Computed values

At the AMSET without the carriers' screening of phonons (r²SCAN's bands fitted to HSE06's, with spin-orbit coupling) level, MgZnAsI (space group P$\bar{3}$m1) (temperature: 900, bands: hse06, carriers: holes, doping: 19) shows a S (AMSET, p = 10¹⁹ cm⁻³, T = 900 K) of 409 μV K⁻¹, a peak thermoelectric power factor (PF) for holes calculated with AMSET at 900 K of 7.3 μW/(cm K²), a maximum p-type power factor along the best axis at 900 K from AMSET of 10.9 μW/(cm K²), a p-type power factor anisotropy at 900 K (AMSET, best-axis peak over worst-axis value at the same doping) of 124.9 and a figure of merit zT at 900 K and optimal hole doping, using an assumed value of κ$_l$ of 0.44.
At the AMSET without the carriers' screening of phonons (r²SCAN's bands fitted to HSE06's, with spin-orbit coupling) level, K3AuO (space group Pm-3m) (temperature: 900, bands: hse06, carriers: holes, doping: 19) shows a S (AMSET, p = 10¹⁹ cm⁻³, T = 900 K) of 700 μV K⁻¹, a peak thermoelectric power factor (PF) for holes calculated with AMSET at 900 K of 5.1 μW/(cm K²), a maximum p-type power factor along the best axis at 900 K from AMSET of 5.1 μW/(cm K²), a p-type power factor anisotropy at 900 K (AMSET, best-axis peak over worst-axis value at the same doping) of 1.0 and a figure of merit zT at 900 K and optimal hole doping, using an assumed value of κ$_l$ of 0.43.
According to AMSET without the carriers' screening of phonons (r²SCAN's bands fitted to HSE06's, with spin-orbit coupling), schafarzikite-type MgSb$_2$O$_4$ (temperature: 900, bands: hse06, carriers: holes, doping: 19) has a S (AMSET, p = 10¹⁹ cm⁻³, T = 900 K) of 568 μV K⁻¹, a peak thermoelectric power factor (PF) for holes calculated with AMSET at 900 K of 5.4 μW/(cm K²), a maximum p-type power factor along the best axis at 900 K from AMSET of 6.0 μW/(cm K²), a p-type power factor anisotropy at 900 K (AMSET, best-axis peak over worst-axis value at the same doping) of 1.4 and a figure of merit zT at 900 K and optimal hole doping, using an assumed value of κ$_l$ of 0.42.
According to AMSET without the carriers' screening of phonons (r²SCAN's bands fitted to HSE06's, with spin-orbit coupling), CdZnAs4 (space group F222) (temperature: 900, bands: hse06, carriers: holes, doping: 19) has a S (AMSET, p = 10¹⁹ cm⁻³, T = 900 K) of 504 μV K⁻¹, a peak thermoelectric power factor (PF) for holes calculated with AMSET at 900 K of 38.2 μW/(cm K²), a maximum p-type power factor along the best axis at 900 K from AMSET of 46.7 μW/(cm K²), a p-type power factor anisotropy at 900 K (AMSET, best-axis peak over worst-axis value at the same doping) of 1.6 and a figure of merit zT at 900 K and optimal hole doping, using an assumed value of κ$_l$ of 1.68.
At the AMSET without the carriers' screening of phonons (r²SCAN's bands fitted to HSE06's, with spin-orbit coupling) level, Y3AlTe4Se2 (space group Cmc21) (temperature: 900, bands: hse06, carriers: holes, doping: 19) shows a S (AMSET, p = 10¹⁹ cm⁻³, T = 900 K) of 393 μV K⁻¹, a peak thermoelectric power factor (PF) for holes calculated with AMSET at 900 K of 7.5 μW/(cm K²), a maximum p-type power factor along the best axis at 900 K from AMSET of 18.0 μW/(cm K²), a p-type power factor anisotropy at 900 K (AMSET, best-axis peak over worst-axis value at the same doping) of 133.2 and a figure of merit zT at 900 K and optimal hole doping, using an assumed value of κ$_l$ of 0.54.
According to AMSET without the carriers' screening of phonons (r²SCAN's bands fitted to HSE06's, with spin-orbit coupling), gamma′-GaSe (space group R$\bar{3}$m) (temperature: 900, bands: hse06, carriers: holes, doping: 19) has a S (AMSET, p = 10¹⁹ cm⁻³, T = 900 K) of 479 μV K⁻¹, a peak thermoelectric power factor (PF) for holes calculated with AMSET at 900 K of 9.5 μW/(cm K²), a maximum p-type power factor along the best axis at 900 K from AMSET of 14.7 μW/(cm K²), a p-type power factor anisotropy at 900 K (AMSET, best-axis peak over worst-axis value at the same doping) of 2.2 and a figure of merit zT at 900 K and optimal hole doping, using an assumed value of κ$_l$ of 0.65.
At the AMSET without the carriers' screening of phonons (r²SCAN's bands fitted to HSE06's, with spin-orbit coupling) level, NaCdSb (space group Pnma) (temperature: 900, bands: hse06, carriers: holes, doping: 19) shows a S (AMSET, p = 10¹⁹ cm⁻³, T = 900 K) of 244 μV K⁻¹, a peak thermoelectric power factor (PF) for holes calculated with AMSET at 900 K of 14.1 μW/(cm K²), a maximum p-type power factor along the best axis at 900 K from AMSET of 15.3 μW/(cm K²), a p-type power factor anisotropy at 900 K (AMSET, best-axis peak over worst-axis value at the same doping) of 1.3 and a figure of merit zT at 900 K and optimal hole doping, using an assumed value of κ$_l$ of 0.76.
At the AMSET without the carriers' screening of phonons (r²SCAN's bands fitted to HSE06's, with spin-orbit coupling) level, Y$_3$AlPo$_6$ (space group Cmc2$_1$) (temperature: 900, bands: hse06, carriers: holes, doping: 19) shows a S (AMSET, p = 10¹⁹ cm⁻³, T = 900 K) of 401 μV K⁻¹.
According to AMSET without the carriers' screening of phonons (r²SCAN's bands fitted to HSE06's, with spin-orbit coupling), Ga$_3$PTe$_3$ (space group Cc) (temperature: 900, bands: hse06, carriers: holes, doping: 19) has a S (AMSET, p = 10¹⁹ cm⁻³, T = 900 K) of 371 μV K⁻¹.
According to AMSET without the carriers' screening of phonons (r²SCAN's bands fitted to HSE06's, with spin-orbit coupling), NaBiTeSe (space group R3m) (temperature: 900, bands: hse06, carriers: holes, doping: 19) has a S (AMSET, p = 10¹⁹ cm⁻³, T = 900 K) of 583 μV K⁻¹, a peak thermoelectric power factor (PF) for holes calculated with AMSET at 900 K of 14.8 μW/(cm K²), a maximum p-type power factor along the best axis at 900 K from AMSET of 18.1 μW/(cm K²), a p-type power factor anisotropy at 900 K (AMSET, best-axis peak over worst-axis value at the same doping) of 2.2 and a figure of merit zT at 900 K and optimal hole doping, using an assumed value of κ$_l$ of 0.95.
According to AMSET without the carriers' screening of phonons (r²SCAN's bands fitted to HSE06's, with spin-orbit coupling), Ca3Sb2 (space group P-3m1) (temperature: 900, bands: hse06, carriers: holes, doping: 19) has a S (AMSET, p = 10¹⁹ cm⁻³, T = 900 K) of 359 μV K⁻¹, a peak thermoelectric power factor (PF) for holes calculated with AMSET at 900 K of 3.9 μW/(cm K²), a maximum p-type power factor along the best axis at 900 K from AMSET of 7.1 μW/(cm K²), a p-type power factor anisotropy at 900 K (AMSET, best-axis peak over worst-axis value at the same doping) of 3.1 and a figure of merit zT at 900 K and optimal hole doping, using an assumed value of κ$_l$ of 0.30.
According to AMSET without the carriers' screening of phonons (r²SCAN's bands fitted to HSE06's, with spin-orbit coupling), SnGeTe2 (space group Cc) has a S (AMSET, p = 10¹⁹ cm⁻³, T = 900 K) of 383 μV K⁻¹, a polar optical phonon scattering rate of holes in the pure crystal at 900 K of 71.5 per ps, a polar optical phonon (POP) fraction of intrinsic hole scattering at 900 K of 57 % and an AMSET-predicted p-type electrical conductivity at a carrier density of 10¹⁹ cm⁻³ and T = 900 K of 87 S/cm.